[r²SCAN+rVV10] W (110), bare, chlorotrimethylsilane adsorbed, 1.13 nm² cell: nearest-neighbour distance from the molecule's Cl to surface W = 2.64 Å, maximum relative elongation of the molecule's Si–Cl bonds on adsorption = 3 %, total Bader charge of the adsorbed molecule = -0.03 e